Calculated properties

Within r²SCAN, Cu₂HgSiSe₄ (I-42m) is found to have a bulk modulus divided by modulus of rigidity of 2.59, a P-wave velocity VP of 4.04 km/s, a vt of 2.04 km/s, an average acoustic velocity of 2.28 km/s, a Debye temperature of 241 K and a minimum lattice thermal conductivity of 0.57 W/(m·K). Ba₄Sn₂Bi₅ (P2/m) was studied in r2SCAN+rVV10 (remark: metallic, and in good metals electrons carry most of the heat), where its bulk modulus divided by modulus of rigidity equals 2.10, its P-wave velocity VP equals 2.84 km/s, its vt equals 1.53 km/s, its average acoustic velocity equals 1.71 km/s, its Debye temperature equals 152 K and its minimum lattice thermal conductivity equals 0.29 W/(m·K). Within r²SCAN, PbZrS₃ (Pnma) is found to have a bulk modulus divided by modulus of rigidity of 1.64, a P-wave velocity VP of 3.29 km/s, a vt of 1.91 km/s, an average acoustic velocity of 2.12 km/s, a Debye temperature of 216 K and a minimum lattice thermal conductivity of 0.47 W/(m·K). Within r2SCAN+rVV10, Ba₆CuN₂ (C2/m) (remark: metallic, and in good metals electrons carry most of the heat) is found to have a bulk modulus divided by modulus of rigidity of 1.75, a P-wave velocity VP of 2.34 km/s, a vt of 1.33 km/s, an average acoustic velocity of 1.48 km/s, a Debye temperature of 129 K and a minimum lattice thermal conductivity of 0.24 W/(m·K). Within r²SCAN, ordered Sc₂Mg₀.₅Zn₀.₅Al (R-3m) (remark: metallic, and in good metals electrons carry most of the heat) is found to have a bulk modulus divided by modulus of rigidity of 1.49, a P-wave velocity VP of 6.45 km/s, a vt of 3.84 km/s, an average acoustic velocity of 4.25 km/s, a Debye temperature of 467 K and a minimum lattice thermal conductivity of 1.1 W/(m·K). Within r²SCAN, LaNiZn₃ (Cmcm) (remark: metallic, and in good metals electrons carry most of the heat) is found to have a bulk modulus divided by modulus of rigidity of 4.46, a P-wave velocity VP of 3.82 km/s, a vt of 1.59 km/s, an average acoustic velocity of 1.80 km/s, a Debye temperature of 204 K and a minimum lattice thermal conductivity of 0.56 W/(m·K). Lu₂GeO₅ (C2/c) was studied in r²SCAN, where its bulk modulus divided by modulus of rigidity equals 1.61, its P-wave velocity VP equals 4.56 km/s, its vt equals 2.66 km/s, its average acoustic velocity equals 2.95 km/s, its Debye temperature equals 369 K and its minimum lattice thermal conductivity equals 0.97 W/(m·K). Within r²SCAN, Ca₆HfS₈ (Fm-3m) is found to have a bulk modulus divided by modulus of rigidity of 1.46, a P-wave velocity VP of 5.83 km/s, a vt of 3.49 km/s, an average acoustic velocity of 3.86 km/s, a Debye temperature of 398 K and a minimum lattice thermal conductivity of 0.85 W/(m·K). Sc₄PtZn₃ (Pmmm) was studied in r²SCAN (remark: metallic, and in good metals electrons carry most of the heat), where its bulk modulus divided by modulus of rigidity equals 1.81, its P-wave velocity VP equals 5.04 km/s, its vt equals 2.84 km/s, its average acoustic velocity equals 3.16 km/s, its Debye temperature equals 358 K and its minimum lattice thermal conductivity equals 0.86 W/(m·K). Within r2SCAN+rVV10, AgSn2SeS3 (R-3m) (remark: metallic, and in good metals electrons carry most of the heat) is found to have a bulk modulus divided by modulus of rigidity of 4.47, a P-wave velocity VP of 3.43 km/s, a vt of 1.43 km/s, an average acoustic velocity of 1.61 km/s, a Debye temperature of 167 K and a minimum lattice thermal conductivity of 0.42 W/(m·K). Within r²SCAN, Y₂ZnAl₂ (C2/m) (remark: metallic, and in good metals electrons carry most of the heat) is found to have a bulk modulus divided by modulus of rigidity of 1.39, a P-wave velocity VP of 5.66 km/s, a vt of 3.43 km/s, an average acoustic velocity of 3.79 km/s, a Debye temperature of 401 K and a minimum lattice thermal conductivity of 0.88 W/(m·K). Within r2SCAN+rVV10, KBiMgBr₆ (P312) is found to have a bulk modulus divided by modulus of rigidity of 2.56, a P-wave velocity VP of 2.57 km/s, a vt of 1.30 km/s, an average acoustic velocity of 1.46 km/s, a Debye temperature of 134 K and a minimum lattice thermal conductivity of 0.27 W/(m·K). LaAu₁₂ (I4/mmm) was studied in r²SCAN (remark: metallic, and in good metals electrons carry most of the heat), where its bulk modulus divided by modulus of rigidity equals 6.26, its P-wave velocity VP equals 3.08 km/s, its vt equals 1.12 km/s, its average acoustic velocity equals 1.27 km/s, its Debye temperature equals 141 K and its minimum lattice thermal conductivity equals 0.41 W/(m·K). Within r²SCAN, SrAg₄Ga (Cmmm) (remark: metallic, and in good metals electrons carry most of the heat) is found to have a bulk modulus divided by modulus of rigidity of 2.60, a P-wave velocity VP of 3.70 km/s, a vt of 1.87 km/s, an average acoustic velocity of 2.09 km/s, a Debye temperature of 226 K and a minimum lattice thermal conductivity of 0.54 W/(m·K). C₁₈H₁₀FeN₆Ni (Pnnm) was studied in r2SCAN+rVV10, where its bulk modulus divided by modulus of rigidity equals 2.16, its P-wave velocity VP equals 4.96 km/s, its vt equals 2.66 km/s, its average acoustic velocity equals 2.97 km/s, its Debye temperature equals 396 K and its minimum lattice thermal conductivity equals 1.2 W/(m·K). Within r2SCAN+rVV10, BaMnP (P4/nmm) (remark: metallic, and in good metals electrons carry most of the heat) is found to have a bulk modulus divided by modulus of rigidity of 1.65, a P-wave velocity VP of 3.65 km/s, a vt of 2.12 km/s, an average acoustic velocity of 2.35 km/s, a Debye temperature of 232 K and a minimum lattice thermal conductivity of 0.48 W/(m·K). Within r²SCAN, CaPdPt₃B (P6/mmm) (remark: metallic, and in good metals electrons carry most of the heat) is found to have a bulk modulus divided by modulus of rigidity of 2.71, a P-wave velocity VP of 4.43 km/s, a vt of 2.20 km/s, an average acoustic velocity of 2.47 km/s, a Debye temperature of 291 K and a minimum lattice thermal conductivity of 0.77 W/(m·K). CaCuO₂ (Cmcm) was studied in r²SCAN, where its bulk modulus divided by modulus of rigidity equals 2.21, its P-wave velocity VP equals 6.42 km/s, its vt equals 3.41 km/s, its average acoustic velocity equals 3.81 km/s, its Debye temperature equals 489 K and its minimum lattice thermal conductivity equals 1.4 W/(m·K). ordered Sr₀.₅Ca₀.₅AgZn (P-3m1) was studied in r²SCAN (remark: metallic, and in good metals electrons carry most of the heat), where its bulk modulus divided by modulus of rigidity equals 2.73, its P-wave velocity VP equals 3.51 km/s, its vt equals 1.74 km/s, its average acoustic velocity equals 1.96 km/s, its Debye temperature equals 201 K and its minimum lattice thermal conductivity equals 0.47 W/(m·K). Within r2SCAN+rVV10, Zn₂MnTe₃ (P3m1) is found to have a bulk modulus divided by modulus of rigidity of 2.51, a P-wave velocity VP of 3.70 km/s, a vt of 1.89 km/s, an average acoustic velocity of 2.11 km/s, a Debye temperature of 205 K and a minimum lattice thermal conductivity of 0.44 W/(m·K). Na₂HPO₃·5H₂O (Pmn2₁) was studied in r2SCAN+rVV10, where its bulk modulus divided by modulus of rigidity equals 2.71, its P-wave velocity VP equals 5.29 km/s, its vt equals 2.63 km/s, its average acoustic velocity equals 2.95 km/s, its Debye temperature equals 419 K and its minimum lattice thermal conductivity equals 1.3 W/(m·K). La₂Ga₄O₉ (Pbam) was studied in r²SCAN, where its bulk modulus divided by modulus of rigidity equals 2.20, its P-wave velocity VP equals 5.70 km/s, its vt equals 3.03 km/s, its average acoustic velocity equals 3.38 km/s, its Debye temperature equals 427 K and its minimum lattice thermal conductivity equals 1.2 W/(m·K). haradaite (SrVSi₂O₇) was studied in r2SCAN+U, where its bulk modulus divided by modulus of rigidity equals 1.89, its P-wave velocity VP equals 6.82 km/s, its vt equals 3.80 km/s, its average acoustic velocity equals 4.23 km/s, its Debye temperature equals 544 K and its minimum lattice thermal conductivity equals 1.5 W/(m·K). MoNiRhPt (I-4m2) was studied in r²SCAN (remark: metallic, and in good metals electrons carry most of the heat), where its bulk modulus divided by modulus of rigidity equals 2.23, its P-wave velocity VP equals 5.73 km/s, its vt equals 3.04 km/s, its average acoustic velocity equals 3.39 km/s, its Debye temperature equals 422 K and its minimum lattice thermal conductivity equals 1.1 W/(m·K). Dy2Ni12As7 (P-6) was studied in r²SCAN (remark: metallic, and in good metals electrons carry most of the heat), where its bulk modulus divided by modulus of rigidity equals 3.00, its P-wave velocity VP equals 5.06 km/s, its vt equals 2.43 km/s, its average acoustic velocity equals 2.73 km/s, its Debye temperature equals 341 K and its minimum lattice thermal conductivity equals 0.97 W/(m·K). Within r²SCAN, La₇Rh₅ (C2/m) (remark: metallic, and in good metals electrons carry most of the heat) is found to have a bulk modulus divided by modulus of rigidity of 3.47, a P-wave velocity VP of 3.30 km/s, a vt of 1.51 km/s, an average acoustic velocity of 1.70 km/s, a Debye temperature of 167 K and a minimum lattice thermal conductivity of 0.38 W/(m·K). SrYNiO₄ (I4mm) was studied in r2SCAN+U (remark: metallic, and in good metals electrons carry most of the heat), where its bulk modulus divided by modulus of rigidity equals 1.78, its P-wave velocity VP equals 6.78 km/s, its vt equals 3.84 km/s, its average acoustic velocity equals 4.28 km/s, its Debye temperature equals 554 K and its minimum lattice thermal conductivity equals 1.5 W/(m·K). PbIBr (Pnma) was studied in r2SCAN+rVV10, where its bulk modulus divided by modulus of rigidity equals 1.83, its P-wave velocity VP equals 2.22 km/s, its vt equals 1.25 km/s, its average acoustic velocity equals 1.39 km/s, its Debye temperature equals 128 K and its minimum lattice thermal conductivity equals 0.25 W/(m·K). Within r²SCAN, GdTiGe (I4/mmm) (remark: metallic, and in good metals electrons carry most of the heat) is found to have a bulk modulus divided by modulus of rigidity of 1.55, a P-wave velocity VP of 4.79 km/s, a vt of 2.82 km/s, an average acoustic velocity of 3.13 km/s, a Debye temperature of 335 K and a minimum lattice thermal conductivity of 0.75 W/(m·K). YMgInGe2 (P3m1) was studied in r²SCAN (remark: metallic, and in good metals electrons carry most of the heat), where its bulk modulus divided by modulus of rigidity equals 1.42, its P-wave velocity VP equals 4.91 km/s, its vt equals 2.96 km/s, its average acoustic velocity equals 3.27 km/s, its Debye temperature equals 341 K and its minimum lattice thermal conductivity equals 0.74 W/(m·K). Within r²SCAN, UNi₂B₂C (I4/mmm) (remark: metallic, and in good metals electrons carry most of the heat) is found to have a bulk modulus divided by modulus of rigidity of 2.23, a P-wave velocity VP of 5.62 km/s, a vt of 2.97 km/s, an average acoustic velocity of 3.33 km/s, a Debye temperature of 448 K and a minimum lattice thermal conductivity of 1.3 W/(m·K). Within r²SCAN, Y₈Pd₂Au (C2/m) (remark: metallic, and in good metals electrons carry most of the heat) is found to have a bulk modulus divided by modulus of rigidity of 3.00, a P-wave velocity VP of 3.62 km/s, a vt of 1.74 km/s, an average acoustic velocity of 1.95 km/s, a Debye temperature of 193 K and a minimum lattice thermal conductivity of 0.44 W/(m·K).